First-principles data

Br (space group C2/m, no. 12) | r²SCAN-L (remark: doubtful) | hole effective mass (harmonic mean over directions): 0.570 mₑ
C$_{10}$H$_{2}$Br$_{2}$O$_{2}$S$_{2}$ (space group C2/c, no. 15) | r²SCAN+D3(BJ) | hole effective mass (harmonic mean over directions): 1.851 mₑ
Bi1 O5 Rb1 Sr2 (space group Immm, no. 71) | DFT (r2SCAN) (remark: doubtful) | hole effective mass (harmonic mean over directions): 2.629 mₑ
Na2 Se4 Si1 Zn1 (space group I$\bar{4}$, no. 82), pressurized to 6 GPa | AM05 | hole effective mass (harmonic mean over directions): 0.451 mₑ
C3 Ge1 Si2 (space group Cm, no. 8), +1.6% equibiaxial strain in (100), other strain components zero | DFT-PBEsol | hole effective mass (harmonic mean over directions): 0.661 mₑ | strain energy: 8.840 meV/atom | mean in-plane stress σ$_{∥}$ (positive = tensile): 8.550 GPa
Bi2 O6 W1 (space group Aea2, no. 41) | hybrid DFT (HSE06) (remark: doubtful) | hole effective mass (harmonic mean over directions): 6.159 mₑ
Hf1 O8 Sn3 (space group C222, no. 21), lattice parameters set to Sn$_{3}$GeO$_{8}$ values | BLYP | hole effective mass (harmonic mean over directions): 2.175 mₑ
C$_{6}$H$_{16}$Al$_{2}$Cl$_{4}$N$_{2}$ (space group P$\bar{1}$, no. 2), pressurized to 1 GPa | GLLB-SC | hole effective mass (harmonic mean over directions): 3.063 mₑ
ordered Hg$_{0.25}$Mg$_{0.75}$Se$_{0.75}$Te$_{0.25}$ (space group P3m1, no. 156) | DFT-PBEsol | hole effective mass (harmonic mean over directions): 0.209 mₑ | VRH shear modulus G: 13.31 GPa | VRH Young's modulus: 36.29 GPa | elastic constant C$_{11}$: 65.81 GPa | elastic constant C$_{12}$: 38.98 GPa
Ba1 Bi1 Br1 Ca1 (space group R$\bar{3}$m, no. 166), -1.5% strain applied along the [1$\bar{1}$00] axis | LDA (VWN) | hole effective mass (harmonic mean over directions): 1.273 mₑ
C$_{4}$H$_{4}$N$_{8}$ (space group P2$_{1}$/c, no. 14), pressurized to 1 GPa | r²SCAN+D3(BJ) (remark: doubtful) | hole effective mass (harmonic mean over directions): 3.400 mₑ
Ca2 Se4 Si1 (space group P2$_{1}$/m, no. 11) | DFT (r2SCAN) | hole effective mass (harmonic mean over directions): 0.575 mₑ
Ca1 Cs1 I3 (space group Cmcm, no. 63) | DFT (r2SCAN) | hole effective mass (harmonic mean over directions): 1.026 mₑ
ordered Mg$_{0.5}$Hg$_{0.25}$Zn$_{0.25}$Se$_{0.75}$S$_{0.25}$ (space group Cm, no. 8) | GLLB-SC | hole effective mass (harmonic mean over directions): 0.424 mₑ
Ca1 Cs2 S4 Zn2 (space group C2/m, no. 12) | MGGAC (remark: doubtful) | hole effective mass (harmonic mean over directions): 1.007 mₑ
O8 V2 Zn3 (space group C2/m, no. 12) | DFT-PBEsol | hole effective mass (harmonic mean over directions): 2.233 mₑ
C$_{20}$H$_{18}$ (space group C2, no. 5) | r²SCAN+D4 | hole effective mass (harmonic mean over directions): 3.160 mₑ
CsSrCaO6Br (space group R3), on the lattice of CsSrCaO6I | hybrid DFT (HSE06) (remark: doubtful) | hole effective mass (harmonic mean over directions): 4.851 mₑ
ordered CsHgBrI$_{1.5}$Cl$_{0.5}$ (space group Pm, no. 6), -1.6% strain applied along the [001] axis | SOGGA (remark: doubtful) | hole effective mass (harmonic mean over directions): 2.118 mₑ
Al3 As2 In3 P4 (space group P3m1, no. 156), ε$_{biax}$ = +1% in the (0001) plane | MS0 | hole effective mass (harmonic mean over directions): 0.273 mₑ | strain energy: 2.199 meV/atom | mean in-plane stress σ$_{∥}$ (positive = tensile): 1.569 GPa
ZnPtF6 (space group P-31c) | DFT-PBEsol (remark: doubtful) | hole effective mass (harmonic mean over directions): 5.374 mₑ
C$_{5}$H$_{10}$N$_{2}$S$_{2}$ (space group C2/c, no. 15) | rVV10 | hole effective mass (harmonic mean over directions): 3.041 mₑ
hexagonal WO$_{3}$ (space group P6/mmm, no. 191), ε$_{biax}$ = -1% in the (11$\bar{2}$0) plane | hybrid DFT (HSE06) (remark: doubtful) | hole effective mass (harmonic mean over directions): 1.714 mₑ
cubic CaSiO3 perovskite (space group Pm-3m), at 3 GPa | GLLB-SC (remark: doubtful) | hole effective mass (harmonic mean over directions): 0.906 mₑ